crystal	space group	system	method	result	lab value
Si2H8N2	P21/c	at 2 GPa	GW (G₀W₀@HSE06)	theoretical band gap 5.25 eV	-
pyrite-type MnTe2	-	-	DFT (LDA)	electronic density of states near the Fermi level (within about 0.4 eV) 0.862 states/eV per atom; largest atomic spin magnetic moment 4.047 μB	ordered moment = 5 μB (cubic, for Mn, 4.2 K)
LuScMn4C4	F222	+3.6% biaxial strain in the (001) plane, other dimensions held	DFT-r2SCAN	average nearest-neighbor distance ⟨d_NN⟩ 2.042 angstrom; shortest C–neighbor distance in the first coordination shell 1.917 angstrom; first-shell C bond distance (max.) 2.052 angstrom	-
CaLaAgS2Se	Cmcm	on the lattice of PbLaAgS2Se	evGW@r2SCAN	theoretical band gap 3.45 eV	-